r²SCAN predicts that tetragonal MgZrPt2Bi2 (No. 122) has a rms displacement at 298 K (Bi, c) of 0.075 Å and a rms displacement at 298 K (Bi, perpendicular to c) of 0.076 Å.